Computed values

| Formula | Space group | Theory | Result |
|---|---|---|---|
| Bi$_{5}$AuCa$_{8}$ | I$\bar{4}$ | r²SCAN+rVV10 | nearest neighbours (Ca–Bi) 3.17 Å; nearest neighbours (Ca–Au) 3.21 Å |
| Al$_{2}$W | Cmcm | DFT-r2SCAN | nearest neighbours (Al–Al) 2.61 Å; nearest neighbours (W–Al) 2.63 Å |